Relaxed structures from a DFT study of a regular Si-O bond near the interface of HfSiO4 on Si(001)

They can include metastable forms and reference structures, such as a clean host or a free molecule. Learned potentials proposed many of the starting structures, and made any amorphous part.

A reaction's end (FH5Hf19O88Si123), relaxed in r2SCAN:
236
Lattice="10.8885 0 0 0 10.8885 0 -1.2979 0.0441 32.6726" pbc="T T T"
O 1.196 3.934 0.047
O 9.246 1.424 0.129
O 3.595 6.809 0.072
Si 0.245 5.222 0.441
Si 4.83 5.768 0.43
Si 5.625 10.236 0.413
Si 8.103 2.493 0.625
Si 7.429 8.643 0.602
Si 10.352 0.344 0.676
Si 2.27 2.881 0.73
Si 2.552 7.92 0.717
Si 6.473 1.229 1.744
Si 9.323 4.179 1.719
Si 6.449 6.873 1.784
Si 3.841 9.532 1.833
Si 3.838 4.145 1.885
Si 9.184 9.565 1.861
Si 1.034 1.415 2.035
Si 1.098 6.722 2.046
Si 5.183 2.68 3.127
Si 7.882 5.486 3.073
Si 10.548 8.168 3.2
Si 2.461 10.884 3.21
Si 7.846 0.019 3.258
Si 10.57 2.846 3.278
Si 5.118 8.153 3.264
Si 2.498 5.422 3.368
Si 6.55 4.084 4.476
Si 9.18 6.817 4.548
Si 1.067 9.522 4.545
Si 3.797 1.387 4.555
Si 9.21 1.423 4.582
Si 6.489 9.534 4.604
Si 1.069 4.102 4.671
Si 3.811 6.828 4.675
Si 5.131 0.027 5.939
Si 10.598 0.028 5.894
Si 7.861 2.768 5.933
Si 5.202 5.427 5.919
Si 10.562 5.49 5.942
Si 7.85 8.167 5.945
Si 2.432 2.708 5.962
Si 2.405 8.195 5.962
Si 1.059 1.351 7.31
Si 6.5 1.395 7.283
Si 3.805 4.096 7.279
Si 9.22 4.116 7.31
Si 1.036 6.837 7.303
Si 6.511 6.8 7.323
Si 3.763 9.567 7.313
Si 9.233 9.553 7.261
Si 7.863 0.016 8.619
Si -0.304 2.733 8.649
Si 5.151 2.749 8.649
Si 2.422 5.463 8.62
Si -0.311 8.205 8.648
Si 2.408 0.015 8.701
Si 7.87 5.458 8.696
Si 5.123 8.185 8.65
Si 3.801 1.403 10.013
Si 9.2 1.373 9.998
Si 1.081 4.096 9.991
Si 6.487 4.096 10.043
Si 3.745 6.833 10.007
Si 9.231 6.852 10.021
Si 1.033 9.53 10.046
Si 6.503 9.551 9.998
Si -0.281 5.467 11.33
Si 5.158 0.041 11.364
Si 7.836 2.702 11.387
Si 2.465 2.773 11.371
Si 5.116 5.495 11.363
Si 2.391 8.165 11.411
Si 7.845 8.193 11.377
Si -0.351 10.899 11.367
Si 1.081 1.366 12.634
Si 9.221 4.113 12.646
Si 6.479 6.828 12.737
Si 3.797 9.565 12.699
Si 6.476 1.366 12.814
Si 3.799 4.163 12.773
Si 1.032 6.777 12.779
Si 9.154 9.57 12.763
Si -0.257 2.758 13.917
Si 2.411 0.022 14.022
Si 7.829 5.399 14.036
Si 5.174 2.831 14.147
Si -0.433 8.113 14.056
Si 5.154 8.251 14.096
Si 2.434 5.475 14.193
Si 7.798 10.875 14.225
Si 9.291 1.464 15.297
Si 1.009 9.44 15.292
Si 3.707 1.511 15.387
Si 1.01 4.041 15.423
Si 9.039 6.822 15.432
Si 3.863 6.883 15.503
Si 6.586 4.092 15.586
Si 6.451 9.475 15.697
Si -0.154 0.126 16.522
Si -0.517 5.336 16.607
Si 4.876 0.03 16.728
Si 5.59 5.889 16.733
Si 2.576 8.418 16.746
Si 2.015 2.428 16.842
Si 8.351 2.979 16.82
Si 7.291 7.555 16.923
O 3.341 10.033 17.077
H 2.606 10.691 17.127
O 1.103 1.041 17.154
O 9.343 4.227 17.264
H 9.998 10.357 17.628
O 0.314 6.228 17.677
O 5.28 0.785 18.117
O 8.214 2.046 18.119
H 5.162 5.529 18.11
O 2.233 8.072 18.293
O 2.266 2.897 18.366
O 7.669 7.546 18.51
F 4.757 8.924 18.744
Hf 0.63 7.201 19.341
Si 4.757 1.022 19.631
O 3.141 0.618 19.672
O -0.24 0.488 19.837
O 9.97 8.59 19.776
Hf 8.865 1.733 19.988
O 9.828 5.909 20.009
Hf 1.522 2.09 20.082
O 5.074 2.512 20.146
Hf 3.384 9.38 20.102
O -0.092 3.285 20.184
O 7.532 0.415 20.348
O 1.35 9.231 20.255
O 4.25 5.112 20.401
Hf 8.28 7.328 20.392
O 8.345 3.645 20.456
O 1.824 6.234 20.519
Si -0.136 9.864 20.496
O 5.204 10.675 20.626
Si 9.726 4.418 20.734
Si 4.273 3.623 21.044
O 3.982 7.715 20.998
O 2.732 3.174 21.145
Si 3.311 6.215 21.158
O 7.619 9.022 21.296
Si 6.641 10.399 21.517
O 7.101 6.223 21.647
O 1.403 0.995 21.967
O 9.378 1.658 22.123
O -0.526 9.913 22.057
O 3.163 9.836 22.187
O 9.949 4.763 22.309
O 9.316 7.398 22.367
O 5.014 3.82 22.5
O 5.755 9.262 22.649
O 6.964 0.604 22.714
O 3.385 6.163 22.749
Si 2.683 0.365 22.821
O 3.845 1.427 22.967
Si 8.079 1.698 23.159
Si 9.67 6.069 23.239
Hf 7.331 8.03 23.211
Hf 4.064 8.072 23.245
Hf 6.608 5.041 23.324
Hf -0.158 0.392 23.35
O 7.455 3.158 23.404
O 5.723 6.939 23.826
O 2.041 8.019 24.022
O 8.261 5.947 24.079
O 1.857 0.101 24.204
Hf 4.58 2.741 24.248
O 0.052 6.173 24.206
O 8.956 1.014 24.386
O 7.837 9.149 24.691
Si 1.334 6.836 24.906
O 5.713 1.359 25.008
O -0.226 10.003 24.965
O 3.99 9.142 25.109
O 5.652 4.407 25.184
O 2.434 5.716 25.319
O 2.999 3.149 25.36
Hf 1.771 9.437 25.743
Hf 8.879 10.32 25.811
O 0.945 7.708 26.215
Si 2.514 4.409 26.253
Si 5.923 1.102 26.567
Si 4.559 9.238 26.624
O 7.455 0.691 26.928
O -1.042 1.171 26.97
O 1.055 4.27 26.973
O 5.678 8.142 27.046
O 5.077 10.71 27.007
Hf 5.717 4.418 27.228
O 5.608 2.486 27.31
O 1.202 10.591 27.271
O 8.989 9.179 27.423
O 3.587 4.601 27.487
O 3.193 9.097 27.482
Si 0.216 0.763 27.842
O 7.634 4.698 27.752
O 1.146 2.005 28.404
O 5.201 6.139 28.647
Si 5.812 7.646 28.608
Hf 8.411 1.095 28.689
Hf 0.603 4.076 28.814
O 9.572 3.195 28.914
Si 8.476 8.893 28.917
O 3.561 0.837 29.037
Si 8.653 4.59 29.003
O 7.392 7.676 29.002
O -0.918 5.602 29.07
O -0.589 0.31 29.211
O 7.839 10.266 29.481
Si 2.337 1.685 29.57
O 5.259 3.806 29.55
O 4.913 8.566 29.565
Hf 3.351 9.767 29.624
Hf 3.687 5.04 29.699
O 1.625 5.703 29.66
O 7.175 2.071 29.795
O -1.082 8.509 29.83
O 2.427 3.293 29.907
O 1.622 8.757 29.909
O 7.729 4.548 30.347
Si 6.552 3.397 30.436
Hf 0.18 7.011 30.39
O 1.609 0.647 30.596
Hf 0.214 10.092 30.739
O 3.854 10.244 31.535
O 3.991 5.385 31.593
O -0.956 6.105 31.718
H 6.558 8.273 31.91
O 6.106 3.189 31.968
O -1.022 10.788 32.049
O 0.412 8.418 32.053
H 1.671 2.21 32.316

A reaction's end (FH5Hf19O88Si123), relaxed in r2SCAN:
236
Lattice="10.8885 0 0 0 10.8885 0 -1.2979 0.0441 32.6726" pbc="T T T"
O 9.245 1.427 0.131
O 1.206 3.936 0.056
O 3.592 6.813 0.063
Si 0.253 5.223 0.449
Si 4.827 5.771 0.43
Si 5.63 10.245 0.44
Si 8.105 2.5 0.624
Si 7.434 8.648 0.616
Si 10.35 0.347 0.681
Si 2.281 2.882 0.74
Si 2.552 7.924 0.718
Si 9.329 4.18 1.724
Si 6.483 1.237 1.759
Si 6.452 6.871 1.786
Si 3.845 9.528 1.846
Si 3.846 4.148 1.896
Si 9.191 9.567 1.873
Si 1.042 1.411 2.037
Si 1.105 6.725 2.053
Si 5.191 2.683 3.144
Si 7.888 5.486 3.081
Si 10.559 8.17 3.215
Si 2.467 10.882 3.222
Si 7.857 0.022 3.272
Si 10.58 2.843 3.282
Si 5.125 8.148 3.274
Si 2.506 5.425 3.378
Si 6.564 4.082 4.492
Si 3.807 1.381 4.57
Si 9.225 1.421 4.596
Si 9.191 6.814 4.559
Si 1.081 9.521 4.563
Si 6.501 9.529 4.614
Si 1.08 4.098 4.678
Si 3.823 6.823 4.691
Si 10.614 0.027 5.912
Si 7.877 2.764 5.949
Si 5.217 5.423 5.936
Si 5.145 0.019 5.953
Si 2.443 2.705 5.976
Si 10.575 5.485 5.954
Si 2.423 8.192 5.981
Si 7.862 8.162 5.959
Si 1.075 1.35 7.332
Si 6.517 1.386 7.296
Si 3.822 4.088 7.294
Si 9.239 4.109 7.329
Si 1.052 6.831 7.316
Si 6.53 6.792 7.342
Si 9.25 9.545 7.274
Si 3.789 9.555 7.338
Si 2.441 5.459 8.633
Si 7.883 10.897 8.633
Si -0.287 2.733 8.68
Si 5.169 2.739 8.664
Si 7.89 5.449 8.717
Si -0.296 8.196 8.664
Si 5.152 8.17 8.685
Si 2.431 10.898 8.714
Si 3.823 1.392 10.033
Si 9.214 1.361 10.02
Si 1.105 4.105 10.016
Si 3.769 6.807 10.035
Si 9.252 6.841 10.045
Si 6.544 9.539 10.026
Si 6.51 4.08 10.062
Si 1.058 9.52 10.054
Si 5.188 0.025 11.377
Si 7.848 2.685 11.417
Si 2.488 2.772 11.384
Si -0.255 5.474 11.369
Si 5.139 5.46 11.397
Si 2.415 8.157 11.421
Si 7.887 8.182 11.42
Si -0.322 10.887 11.376
Si 1.094 1.373 12.633
Si 9.246 4.097 12.663
Si 3.829 9.546 12.704
Si 6.493 1.335 12.848
Si 3.83 4.113 12.822
Si 1.065 6.797 12.819
Si 6.49 6.819 12.755
Si 9.227 9.553 12.804
Si -0.243 2.736 13.948
Si 2.448 0.037 13.991
Si 7.853 5.391 14.033
Si 5.166 8.238 14.125
Si 5.156 2.732 14.23
Si 2.465 5.469 14.196
Si -0.321 8.169 14.163
Si 7.843 10.843 14.232
Si 9.313 1.423 15.333
Si 1.055 4.033 15.416
Si 9.082 6.815 15.424
Si 1.165 9.563 15.39
Si 3.672 1.372 15.499
Si 3.857 6.864 15.535
Si 6.603 4.061 15.564
Si 6.509 9.459 15.693
Si -0.097 0.181 16.625
Si -0.496 5.308 16.575
Si 5.611 5.85 16.7
Si 8.356 2.974 16.806
Si 2.747 8.524 16.813
Si 4.904 10.787 16.822
Si 2.028 2.451 16.884
Si 7.31 7.506 16.887
O 9.369 4.207 17.244
O 0.925 1.276 17.387
O 3.845 9.646 17.541
O 0.312 6.192 17.673
H 10.076 10.298 17.658
O 5.322 0.853 18.102
H 5.221 5.484 18.083
F 7.663 10.12 18.125
O 8.196 2.11 18.156
O 2.081 8.205 18.279
O 2.382 2.998 18.37
O 7.627 7.389 18.499
H 7.548 10.602 18.986
Hf 0.57 7.188 19.303
O 3.13 0.656 19.629
Si 4.756 1.023 19.6
O -0.329 0.486 19.842
O 9.893 8.579 19.772
Hf 3.181 9.421 19.858
Hf 8.861 1.801 19.987
Hf 1.51 2.104 19.966
O 9.827 5.907 20.029
O 4.144 7.747 20.108
O 5.075 2.462 20.234
O -0.14 3.267 20.156
O 7.518 0.382 20.264
O 4.314 5.061 20.257
O 1.927 6.274 20.329
O 1.254 9.248 20.314
Hf 8.232 7.288 20.358
O 8.321 3.689 20.496
Si -0.248 9.866 20.495
O 5.2 10.559 20.455
Si 3.497 6.383 20.743
Si 9.726 4.424 20.752
Si 4.223 3.633 21.012
O 2.683 3.179 21.09
O 7.573 8.997 21.253
Si 6.595 10.364 21.445
O 7.035 6.237 21.666
O 1.373 0.962 21.888
O 3.158 9.771 22.041
O 9.323 1.683 22.116
O -0.641 9.923 22.06
O 9.98 4.756 22.324
O 3.601 6.577 22.325
O 9.28 7.378 22.365
O 4.888 3.891 22.503
O 6.908 0.605 22.611
O 5.726 9.275 22.608
Si 2.656 0.305 22.706
O 3.827 1.36 22.916
Si 8.009 1.687 23.132
Si 9.65 6.058 23.245
Hf 7.332 8.016 23.191
Hf -0.188 0.399 23.317
Hf 6.535 5.057 23.333
Hf 4.109 8.21 23.315
O 7.325 3.125 23.38
O 5.721 6.986 23.895
O 2.07 8.001 24.025
O 8.233 5.908 24.065
O 1.846 10.905 24.097
Hf 4.569 2.687 24.198
O 0.021 6.211 24.221
O 8.889 0.994 24.351
O 7.83 9.153 24.656
Si 1.339 6.829 24.896
O 5.687 1.31 25.003
O -0.238 10.025 24.953
O 5.607 4.396 25.168
O 2.434 5.666 25.211
O 3.972 9.215 25.161
O 3.004 3.114 25.326
Hf 1.75 9.442 25.729
Hf 8.86 10.321 25.8
Si 2.521 4.39 26.206
O 0.978 7.69 26.22
Si 5.913 1.102 26.569
Si 4.533 9.271 26.686
O 7.447 0.684 26.916
O -1.055 1.178 26.947
O 1.061 4.277 26.931
O 5.657 8.168 27.061
O 5.062 10.736 27.07
Hf 5.705 4.427 27.212
O 1.205 10.635 27.219
O 5.619 2.498 27.292
O 3.581 4.611 27.444
O 8.978 9.167 27.402
O 3.164 9.108 27.52
O 7.624 4.717 27.732
Si 0.207 0.781 27.819
O 1.132 2.019 28.395
O 5.184 6.147 28.64
Si 5.8 7.653 28.62
Hf 8.406 1.1 28.678
Hf 0.598 4.097 28.779
O 9.567 3.207 28.884
Si 8.473 8.889 28.904
Si 8.645 4.601 28.983
O 7.384 7.677 28.998
O 3.543 0.849 29.055
O -0.924 5.612 29.054
O -0.59 0.304 29.183
O 5.251 3.81 29.538
O 7.84 10.267 29.461
Si 2.314 1.698 29.573
O 1.619 5.718 29.636
O 4.908 8.572 29.584
Hf 3.678 5.047 29.697
Hf 3.349 9.782 29.664
O 7.169 2.076 29.779
O -1.085 8.509 29.818
O 2.409 3.31 29.892
O 1.618 8.774 29.922
O 7.722 4.553 30.326
Si 6.546 3.402 30.425
Hf 0.179 7.017 30.396
O 1.582 0.667 30.6
Hf 0.197 10.1 30.737
O 3.98 5.386 31.585
O 3.851 10.263 31.56
O -0.948 6.097 31.716
H 6.559 8.287 31.919
O 6.11 3.191 31.959
O -1.042 10.792 32.038
O 0.403 8.425 32.055
H 1.688 2.221 32.323

A reaction's end (FH5Hf19O88Si123), relaxed in r2SCAN:
236
Lattice="10.8885 0 0 0 10.8885 0 -1.2979 0.0441 32.6726" pbc="T T T"
O 1.21 3.913 0.042
O 9.245 1.403 0.124
O 3.596 6.793 0.07
Si 0.259 5.2 0.442
Si 4.831 5.753 0.437
Si 5.636 10.223 0.431
Si 8.109 2.477 0.624
Si 7.435 8.618 0.603
Si 10.352 0.325 0.678
Si 2.281 2.856 0.726
Si 2.556 7.906 0.717
Si 9.338 4.152 1.72
Si 6.49 1.207 1.753
Si 6.461 6.846 1.786
Si 3.854 9.503 1.842
Si 3.85 4.115 1.883
Si 9.195 9.535 1.859
Si 1.047 1.385 2.03
Si 1.112 6.696 2.046
Si 5.195 2.649 3.131
Si 7.895 5.454 3.074
Si 10.561 8.136 3.203
Si 2.472 10.853 3.213
Si 10.585 2.812 3.277
Si 5.131 8.118 3.27
Si 7.862 10.874 3.261
Si 2.511 5.388 3.365
Si 6.571 4.043 4.477
Si 9.199 6.778 4.55
Si 1.089 9.481 4.547
Si 3.815 1.347 4.559
Si 9.234 1.38 4.582
Si 6.509 9.494 4.607
Si 1.089 4.062 4.67
Si 3.831 6.78 4.676
Si 7.883 2.72 5.932
Si 5.224 5.379 5.92
Si 10.583 5.445 5.944
Si 7.87 8.124 5.948
Si 5.151 10.871 5.944
Si 10.621 10.87 5.896
Si 2.45 2.665 5.964
Si 2.428 8.143 5.962
Si 1.086 1.298 7.312
Si 6.53 1.343 7.286
Si 3.833 4.043 7.28
Si 9.248 4.06 7.309
Si 6.538 6.746 7.322
Si 1.06 6.786 7.306
Si 3.796 9.502 7.313
Si 9.261 9.501 7.263
Si 2.455 5.413 8.619
Si 7.897 10.851 8.624
Si -0.277 2.676 8.653
Si 5.176 2.69 8.65
Si 7.896 5.398 8.692
Si -0.293 8.146 8.654
Si 5.166 8.127 8.661
Si 2.431 10.829 8.689
Si 3.843 1.301 9.991
Si 9.233 1.313 10.01
Si 1.122 4.035 9.982
Si 6.516 4.038 10.043
Si 3.78 6.777 10.012
Si 9.254 6.781 10.026
Si 6.567 9.479 10.011
Si 1.054 9.468 10.05
Si 2.498 2.664 11.321
Si -0.245 5.402 11.322
Si 7.857 2.639 11.39
Si 5.155 5.439 11.369
Si 2.422 8.111 11.411
Si 7.9 8.122 11.418
Si -0.326 10.828 11.387
Si 5.208 10.842 11.36
Si 1.118 1.3 12.629
Si 9.253 4.051 12.633
Si 3.849 4.016 12.698
Si 3.841 9.495 12.704
Si 6.525 1.268 12.815
Si 1.065 6.717 12.767
Si 6.494 6.786 12.772
Si 9.229 9.482 12.829
Si -0.261 2.655 13.903
Si 7.897 5.368 14.02
Si 2.491 10.88 14.016
Si 5.221 2.733 14.131
Si 2.438 5.283 14.052
Si -0.269 8.096 14.155
Si 5.108 8.156 14.164
Si 7.805 10.763 14.26
Si 9.37 1.296 15.306
Si 3.703 1.496 15.417
Si 0.99 3.986 15.364
Si 3.843 6.545 15.401
Si 9.082 6.811 15.443
Si 1.316 9.38 15.389
Si 6.693 3.974 15.511
Si 6.366 9.465 15.771
Si 0.004 10.909 16.545
Si -0.51 5.274 16.581
Si 5.664 5.726 16.644
Si 2 2.46 16.837
Si 8.418 2.866 16.76
Si 2.843 8.092 16.811
Si 4.829 0.14 16.898
Si 7.268 7.503 16.888
O 1.11 1.08 17.24
O 9.39 4.123 17.219
F 4.377 8.266 17.466
H 2.653 0.057 17.59
H 10.145 10.226 17.631
O 0.307 6.104 17.71
O 3.416 10.336 17.699
H 5.232 5.375 18.021
O 8.205 2.011 18.099
O 5.351 1.042 18.176
O 2.248 2.992 18.348
O 2.081 8.097 18.255
O 7.58 7.52 18.504
Hf 0.561 7.197 19.29
Si 4.784 1.155 19.692
O -0.343 0.544 19.824
O 3.153 0.846 19.822
O 9.909 8.616 19.769
Hf 3.204 9.552 19.931
Hf 8.816 1.79 19.971
O 9.763 5.949 20.022
Hf 1.517 2.243 20.085
O -0.152 3.351 20.194
O 1.272 9.363 20.224
O 7.489 0.458 20.323
O 5.116 2.595 20.316
O 4.311 5.187 20.299
O 4.066 7.855 20.291
O 8.276 3.699 20.45
O 1.866 6.321 20.411
Hf 8.217 7.353 20.371
Si -0.243 9.927 20.468
O 5.192 10.63 20.474
Si 9.655 4.463 20.746
Si 3.429 6.45 20.839
O 2.696 3.348 21.143
Si 4.249 3.764 21.068
O 7.586 9.06 21.277
Si 6.606 10.43 21.457
O 7.041 6.291 21.68
O 1.354 1.083 21.946
O -0.587 9.971 22.044
O 9.312 1.72 22.126
O 3.125 9.874 22.072
O 9.883 4.802 22.322
O 3.532 6.575 22.427
O 9.276 7.445 22.367
O 4.897 3.999 22.56
O 5.713 9.317 22.6
Si 2.645 0.409 22.748
O 6.894 0.635 22.672
O 3.822 1.46 22.934
Si 8.001 1.732 23.145
Si 9.637 6.12 23.242
Hf 7.325 8.08 23.203
Hf -0.204 0.452 23.325
Hf 4.098 8.257 23.31
O 7.315 3.172 23.402
Hf 6.552 5.121 23.372
O 5.712 7.04 23.896
O 2.054 8.068 24.034
O 1.839 0.099 24.134
O 8.236 6.003 24.096
Hf 4.591 2.754 24.233
O 0.039 6.238 24.181
O 8.889 1.052 24.371
O 7.809 9.215 24.673
Si 1.33 6.878 24.891
O 5.67 1.34 25.026
O -0.247 10.068 24.956
O 5.63 4.452 25.205
O 2.427 5.727 25.239
O 3.977 9.249 25.154
O 3.015 3.176 25.342
Hf 1.739 9.483 25.731
Hf 8.856 10.372 25.809
Si 2.518 4.444 26.223
O 0.944 7.736 26.21
Si 5.902 1.128 26.589
Si 4.535 9.285 26.68
O 7.443 0.734 26.933
O 1.059 4.308 26.944
O -1.055 1.208 26.966
O 5.646 8.167 27.055
O 5.08 10.739 27.084
Hf 5.706 4.452 27.244
O 1.195 10.645 27.247
O 5.585 2.522 27.306
O 8.975 9.213 27.41
O 3.575 4.656 27.466
O 3.161 9.129 27.509
Si 0.204 0.801 27.837
O 7.628 4.722 27.754
O 1.137 2.038 28.4
Si 5.801 7.673 28.618
Hf 8.405 1.119 28.696
O 5.195 6.165 28.663
Hf 0.599 4.109 28.79
O 9.57 3.218 28.912
Si 8.473 8.915 28.908
O 3.556 0.871 29.049
Si 8.646 4.61 29.006
O 7.386 7.7 28.991
O -0.926 5.624 29.063
O -0.591 0.328 29.202
O 7.839 10.286 29.481
Si 2.325 1.713 29.571
O 5.249 3.828 29.551
O 1.618 5.729 29.65
O 4.909 8.598 29.575
Hf 3.676 5.065 29.705
Hf 3.346 9.801 29.652
O 7.161 2.093 29.787
O -1.084 8.522 29.818
O 2.414 3.323 29.901
O 1.622 8.777 29.918
O 7.72 4.565 30.348
Si 6.541 3.415 30.44
Hf 0.173 7.022 30.398
O 1.6 0.662 30.585
Hf 0.208 10.1 30.732
O 3.992 5.382 31.593
O 3.851 10.261 31.555
O -0.947 6.088 31.718
H 6.559 8.25 31.908
O 6.107 3.186 31.971
O -1.03 10.779 32.04
O 0.412 8.416 32.054
H 1.683 2.192 32.31

A reaction's end (FH5Hf19O88Si123), relaxed in HSE06:
236
Lattice="10.8885 0 0 0 10.8885 0 -1.2979 0.0441 32.6726" pbc="T T T"
O 1.195 3.934 0.097
O 3.594 6.812 0.096
O 9.249 1.422 0.16
Si 4.824 5.768 0.448
Si 0.247 5.223 0.474
Si 5.624 10.244 0.464
Si 8.108 2.495 0.637
Si 7.426 8.652 0.648
Si 10.35 0.341 0.707
Si 2.55 7.921 0.735
Si 2.273 2.883 0.768
Si 9.325 4.178 1.742
Si 6.483 1.236 1.773
Si 6.448 6.868 1.806
Si 3.843 4.148 1.915
Si 3.842 9.523 1.867
Si 9.185 9.569 1.9
Si 1.039 1.408 2.061
Si 1.101 6.727 2.072
Si 7.886 5.484 3.096
Si 5.191 2.681 3.156
Si 10.555 8.17 3.233
Si 2.466 10.88 3.24
Si 7.852 0.025 3.29
Si 10.575 2.843 3.299
Si 5.122 8.144 3.289
Si 2.504 5.426 3.393
Si 6.562 4.081 4.502
Si 3.807 1.38 4.581
Si 9.221 1.421 4.61
Si 9.188 6.811 4.571
Si 1.079 9.52 4.576
Si 6.497 9.527 4.625
Si 1.078 4.098 4.69
Si 3.82 6.823 4.705
Si 10.612 0.027 5.919
Si 5.216 5.421 5.943
Si 5.143 0.018 5.962
Si 2.442 2.704 5.982
Si 7.874 2.765 5.959
Si 10.573 5.484 5.963
Si 2.421 8.192 5.991
Si 7.86 8.162 5.967
Si 1.073 1.349 7.336
Si 6.514 1.386 7.301
Si 3.821 4.087 7.297
Si 9.238 4.109 7.335
Si 1.05 6.83 7.321
Si 6.528 6.791 7.346
Si 9.249 9.545 7.278
Si 3.786 9.555 7.344
Si 2.441 5.458 8.632
Si 7.882 10.896 8.633
Si -0.287 2.732 8.679
Si 5.167 2.739 8.665
Si 7.889 5.449 8.718
Si -0.297 8.196 8.664
Si 5.151 8.17 8.684
Si 2.428 10.898 8.716
Si 3.821 1.392 10.029
Si 9.213 1.361 10.017
Si 1.105 4.103 10.011
Si 3.768 6.807 10.032
Si 9.251 6.841 10.042
Si 6.543 9.538 10.021
Si 6.508 4.079 10.06
Si 1.057 9.52 10.052
Si 5.188 0.025 11.367
Si 7.847 2.684 11.41
Si 2.488 2.773 11.378
Si -0.255 5.473 11.358
Si 5.138 5.461 11.39
Si 2.415 8.157 11.415
Si 7.886 8.182 11.412
Si -0.324 10.887 11.369
Si 1.093 1.374 12.623
Si 9.247 4.098 12.65
Si 6.49 6.82 12.745
Si 3.832 9.547 12.692
Si 6.491 1.333 12.837
Si 3.831 4.114 12.812
Si 1.065 6.793 12.805
Si 9.225 9.553 12.793
Si -0.245 2.738 13.933
Si 2.452 0.038 13.973
Si 7.853 5.391 14.017
Si -0.322 8.166 14.142
Si 5.169 8.241 14.112
Si 5.158 2.734 14.215
Si 2.467 5.47 14.182
Si 7.837 10.84 14.217
Si 9.306 1.422 15.309
Si 1.057 4.035 15.397
Si 9.081 6.817 15.404
Si 1.167 9.556 15.359
Si 3.673 1.376 15.481
Si 6.609 4.061 15.545
Si 3.861 6.868 15.515
Si 6.507 9.457 15.684
Si -0.099 0.175 16.582
Si -0.495 5.31 16.551
Si 5.617 5.852 16.674
Si 8.359 2.974 16.789
Si 2.746 8.527 16.793
Si 4.897 10.788 16.808
Si 2.021 2.444 16.859
Si 7.315 7.505 16.874
O 9.37 4.208 17.206
O 0.927 1.263 17.327
O 3.836 9.652 17.52
H 10.085 10.297 17.626
O 0.301 6.19 17.657
O 5.311 0.849 18.092
O 8.208 2.127 18.147
H 5.215 5.48 18.053
F 7.68 10.136 18.095
O 2.082 8.206 18.256
O 2.359 2.978 18.351
O 7.638 7.391 18.483
H 7.559 10.598 18.953
Hf 0.582 7.183 19.282
O 3.138 0.66 19.63
Si 4.761 1.025 19.593
O -0.325 0.481 19.83
O 9.909 8.572 19.763
Hf 3.188 9.423 19.844
Hf 8.865 1.799 19.977
Hf 1.525 2.113 19.973
O 9.837 5.903 20.025
O 4.148 7.751 20.078
O 5.079 2.466 20.222
O -0.134 3.263 20.159
O 7.525 0.376 20.25
O 4.332 5.068 20.256
O 1.945 6.276 20.303
Hf 8.242 7.286 20.345
O 1.264 9.247 20.294
O 5.207 10.565 20.449
O 8.336 3.686 20.494
Si -0.236 9.863 20.481
Si 9.735 4.422 20.749
Si 3.508 6.393 20.724
Si 4.239 3.64 21.006
O 2.7 3.191 21.082
O 7.577 8.992 21.242
Si 6.606 10.364 21.432
O 7.055 6.24 21.665
O 1.38 0.966 21.883
O 3.166 9.777 22.035
O -0.622 9.921 22.043
O 9.326 1.675 22.109
O 9.99 4.759 22.317
O 3.608 6.607 22.302
O 9.287 7.378 22.353
O 4.901 3.889 22.498
O 6.92 0.603 22.598
O 5.738 9.276 22.599
Si 2.658 0.306 22.701
O 3.817 1.366 22.928
Si 8.016 1.683 23.125
Si 9.659 6.062 23.234
Hf 7.342 8.016 23.178
Hf -0.186 0.395 23.307
Hf 6.553 5.054 23.328
Hf 4.12 8.218 23.317
O 7.338 3.12 23.373
O 5.731 6.984 23.877
O 2.086 7.997 24.035
O 8.246 5.911 24.056
O 1.839 10.899 24.083
Hf 4.563 2.696 24.199
O 0.032 6.216 24.203
O 8.895 0.99 24.342
O 7.85 9.14 24.651
Si 1.339 6.831 24.897
O -0.24 10.035 24.948
O 5.68 1.324 25.008
O 5.618 4.396 25.163
O 2.424 5.669 25.228
O 3.967 9.219 25.171
O 3.006 3.127 25.331
Hf 1.742 9.447 25.724
Hf 8.857 10.317 25.798
Si 2.521 4.393 26.217
O 0.965 7.698 26.208
Si 5.911 1.108 26.569
Si 4.518 9.285 26.698
O 7.44 0.676 26.914
O 1.07 4.269 26.946
O -1.067 1.174 26.962
O 5.636 8.179 27.075
O 5.052 10.75 27.069
Hf 5.708 4.432 27.213
O 1.195 10.65 27.203
O 5.633 2.504 27.292
O 3.587 4.612 27.449
O 8.974 9.174 27.41
O 3.151 9.127 27.528
O 7.624 4.721 27.74
Si 0.199 0.778 27.828
O 1.119 2.014 28.412
O 5.177 6.149 28.645
Si 5.785 7.657 28.628
Hf 8.401 1.095 28.678
Hf 0.591 4.093 28.788
O 9.561 3.206 28.884
Si 8.467 8.892 28.908
Si 8.64 4.594 28.989
O 7.368 7.69 28.998
O 3.526 0.844 29.081
O -0.928 5.601 29.071
O -0.595 0.298 29.189
O 7.841 10.267 29.469
Si 2.297 1.693 29.59
O 5.253 3.816 29.553
O 4.89 8.565 29.594
Hf 3.675 5.04 29.713
O 1.61 5.71 29.652
Hf 3.34 9.783 29.69
O 7.169 2.077 29.779
O -1.096 8.502 29.828
O 2.4 3.305 29.896
O 1.605 8.784 29.935
O 7.722 4.547 30.331
Si 6.549 3.397 30.433
Hf 0.166 7.009 30.413
O 1.566 0.666 30.617
Hf 0.182 10.096 30.752
O 3.964 5.382 31.601
O 3.846 10.259 31.586
O -0.947 6.09 31.74
O 6.124 3.181 31.967
H 6.555 8.294 31.954
O 0.408 8.415 32.065
O -1.043 10.778 32.07
H 1.67 2.227 32.341
